monoclinic AgCuSe (copper silver selenide) in Cm; r2SCAN+rVV10; conduction-band effective mass: 0.33 m_0
monoclinic AuSiAs in C2; HSE06; calculated Eg: 0.8 eV
monoclinic Bi2NiTcO6 in P2_1/c; r2SCAN+U; Tc 4d orbital occupancy per atom: 4.8; occupied Tc 4d band center relative to the valence band maximum: -3.59 eV; O 2p orbital occupancy per atom: 5.0; occupied O 2p band center relative to the valence band maximum: -4.07 eV
Sr2AcUO6 in P21/c; r2SCAN+U; electron effective mass me* at 16° from c: 2.1 m_0; electron effective mass along the b axis: 2.7 m_0; electron effective mass at 16° from the normal to the bc plane: 3.0 m_0
monoclinic Ga3Sn4 in C2/m; r2SCAN (remark: metallic, and in good metals electrons carry most of the heat); Pugh ratio (K/G): 2.71; longitudinal speed of sound: 3.50 km s⁻¹; shear-wave speed cs: 1.74 km s⁻¹; Debye velocity: 1.95 km s⁻¹; Debye temperature: 201 K; κph,min: 0.47 W/mK
CaB3O4(OH)3·H2O in P21/c; r2SCAN; electron effective mass along the b axis: 0.53 m_0; me* along [10−1]: 0.57 m_0; effective mass mn* for electrons 23° away from [101]: 0.62 m_0
monoclinic Sc5AsS5 in C2/m; r2SCAN; bulk modulus B0: 86 GPa
Fe5B2 in Cmmm; r2SCAN; elastic constant C11: 380 GPa; elastic constant C12: 129 GPa; elastic constant C13: 154 GPa; elastic constant C22: 331 GPa; elastic constant C23: 135 GPa; elastic constant C33: 328 GPa
triclinic KNa2MnCl6 in P1; r2SCAN+U+rVV10; valence-band effective DOS at 300 K: 8.4e+20 cm^-3; valence-band separation Ev1 − Ev2 within the VBM spin channel: 0.40 eV; energy separation between the spin-up and spin-down valence-band maxima: 0.45 eV
tetragonal Li2TlVSe4 in I-42m; HSE06; calculated minimum vertical gap between the valence and conduction bands: 1.45 eV; calculated band gap with SOC: 1.42 eV; calculated SOC-corrected minimum direct gap: 1.42 eV
orthorhombic BiAlO4 in Cmmm; r2SCAN; O 2p orbital occupancy per atom: 5.0; occupied O 2p band center relative to the valence band maximum: -2.73 eV
orthorhombic ScZr2 in Cmcm; r2SCAN; shear modulus G: 44.6 GPa; elastic modulus (E): 113 GPa; ν: 0.27; calculated density: 5.31 g cm⁻³; bulk modulus: 82.1 GPa; AU: 0.07
monoclinic Ba3CuNb2O9 (barium copper niobate) in C2/m; HSE06; size of the largest magnetic moment inside any copper atomic sphere: 0.78 μB
monoclinic Hg3Ga4I4 in C2/m; r2SCAN+rVV10; g(EF): 0.025 per eV per atom
PdSiTe3 in C2/m; r2SCAN+rVV10; occupied Te 5p band center relative to the valence band maximum: -2.79 eV
CoNi3Ge2 in P-1; r2SCAN; calculated Eg: 0.0 eV